rutile TiO2, clean (110) surface, ordered monolayer of the phosphonic acid C6H6F9O3P (R-PO(OH)2 → RPO3H* + H*, R = 1H,1H,2H,2H-perfluorohexyl, H* on a surface anion); rev-vdW-DF2 (remark: this kind of calculation missed its lab check; sensitive to the slab's thickness; at one density or more, protons moved, so the layer isn't quite the equation's product); optimal packing density among 2.09, 2.61 and 3.49 (lowest energy per molecule): 2.09 molecules/nm²
bare NiAl(110), ordered monolayer of the carboxylic acid C5H10O2 (R-COOH → RCOO* + ½ H2, R = butyl); rev-vdW-DF2 (remark: this kind of calculation missed its lab check); surface coverage giving the lowest energy per molecule, out of 3.46 and 4.33: 4.33 molecules/nm²
Ni(111) (clean surface), ordered monolayer of the phosphonic acid C7H9O3P (R-PO(OH)2 → RPO3H* + ½ H2, R = benzyl); optB88-vdW on rev-vdW-DF2 geometries (remark: this kind of calculation missed its lab check); optimal packing density among 3.21, 3.85 and 4.81 (lowest energy per molecule): 3.21 molecules/nm²
clean monoclinic ZrO2(001), ordered monolayer of the sulfonic acid C18H38O3S (R-SO3H → RSO3* + H*, R = octadecyl, H* on a surface anion); r²SCAN+rVV10 on rev-vdW-DF2 geometries (remark: this kind of calculation missed its lab check; at one density or more, includes a rearrangement of the surface); surface coverage giving the lowest energy per molecule, out of 2.48 and 3.73: 3.73 molecules/nm²